DFT results

Within LDA+U, an ultrathin sheet of CoO2 (two layers, turned 180°, O over Co) is found to have an ionization potential of 8.41 eV.

An ultrathin sheet of BiSbSeTe2 (two layers, parallel, Te over Se) was studied in r2SCAN+rVV10 (remark: doubtful), where its ionization potential equals 4.95 eV.

An ultrathin sheet of WSeTe (two layers, turned 180°, Se over Te) was studied in optB86b-vdW (remark: doubtful), where its ionization potential equals 4.18 eV.

An ultrathin sheet of ordered In0.5Ga0.5Se was studied in r2SCAN+rVV10 (remark: doubtful), where its ionization potential equals 6.38 eV.

An ultrathin sheet of BiSbSe2Te (two layers, turned 180°, Se over Se) was studied in PBEsol+D3, where its ionization potential equals 5.47 eV.

A sheet of Ge2Sb2S5 (two layers, parallel, S over a deeper S) was studied in PBE0@PBE, where its ionization potential equals 5.87 eV.

Within revPBE+D3(BJ), an ultrathin sheet of InS (two layers, parallel, S over S) is found to have an ionization potential of 6.13 eV.

Within HSEsol, an ultrathin sheet of WS2 (two layers, turned 180°, S over W) is found to have an ionization potential of 5.71 eV.

Within HSE06@PBE, an ultrathin sheet of ordered In0.5Ga0.5S (two layers, parallel, S over a hollow) (remark: doubtful) is found to have an ionization potential of 6.16 eV.

An ultrathin sheet of ZrSeTe (two layers, turned 180°, Te over Zr) was studied in PBE+D3(BJ) (remark: doubtful: the smearing may have much effect on the result), where its ionization potential equals 5.32 eV.

Within LDA+SOC, an ultrathin sheet of GaS is found to have an ionization potential of 6.47 eV.

An ultrathin sheet of CaCl2 (two layers, parallel, Cl over Cl) was studied in PBE+D3(BJ), where its ionization potential equals 8.07 eV.

A sheet of ZrNBr (two layers, parallel, Br over Zr) was studied in LDA, where its ionization potential equals 6.42 eV.

Within LDA, a sheet of PbBi2Te4 (two layers, turned 180°, Te over a deeper Te) (remark: doubtful) is found to have an ionization potential of 5.27 eV.

An ultrathin sheet of GaInSSe was studied in PBE+rVV10L (remark: doubtful), where its ionization potential equals 6.35 eV.

An ultrathin sheet of BSb (two layers, parallel, Sb over B) was studied in SCAN (remark: doubtful), where its ionization potential equals 4.71 eV.

An ultrathin sheet of PtS2 (two layers, turned 180°, S over a deeper S) was studied in PBE+D3(BJ) (remark: doubtful), where its ionization potential equals 5.66 eV.

A sheet of HfSTe (two layers, parallel, S over Hf) was studied in PBE+D3(BJ), where its ionization potential equals 5.23 eV.

Within PBE+D3(BJ), a sheet of NiClBr (two layers, turned 180°, Cl over Ni) (remark: doubtful) is found to have an ionization potential of 5.46 eV.

An ultrathin sheet of BiSbS3 (two layers, turned 180°, S over S) was studied in revPBE+D3(BJ) (remark: doubtful), where its ionization potential equals 5.97 eV.

An ultrathin sheet of BP (two layers, turned 180°, B over a hollow) was studied in LDA, where its ionization potential equals 4.81 eV.

An ultrathin sheet of MoTe2 (two layers, parallel, Te over a hollow) was studied in GGA-PBE (remark: doubtful), where its ionization potential equals 4.79 eV.

Within LDA, a sheet of MoSeTe (two layers, turned 180°, Se over Te) (remark: doubtful) is found to have an ionization potential of 4.39 eV.

Within PBE+D4, an ultrathin sheet of Bi2Se3 is found to have an ionization potential of 5.93 eV.